Calculated properties

[one-shot HSE06 on r2SCAN+rVV10 orbitals and geometries] unsupported 6-cation-layer HfO₂ (001) slab cleaved from the monoclinic P21/c phase, with 2 × (O replaced by 2 F) on each face per 26 Å² cell (remark: this method missed its lab check; the k-mesh can miss a band edge): ionisation energy from the bulk band edge (mean of both faces) = 10.23 eV
[r2SCAN+rVV10] a free-standing (-111) film of 5 cation layers cut from monoclinic (P21/c) ZrO2, with 4 × (O added as a peroxide) on each face per 44 Å² cell (remark: not checked against measurements; the k-mesh can miss a band edge): IP (average of both sides) = 7.39 eV, electron affinity χ (two-surface average) = 4.61 eV, calculated band gap Eg (counting any surface states) = 2.79 eV
[one-shot HSE06 on r2SCAN+rVV10 orbitals and geometries] slab model of the orthorhombic Pca21 Hf₀.₅Zr₀.₅O₂ (010) surface (free-standing, 4 cation layers), polar axis c, Hf and Zr in alternate planes, in-plane lattice relaxed, with areas as cut, bare (remark: not checked against measurements; the k-mesh can miss a band edge): IP (average of both sides) = 8.23 eV, electron affinity χ (two-surface average) = 2.95 eV, calculated band gap Eg (counting any surface states) = 5.28 eV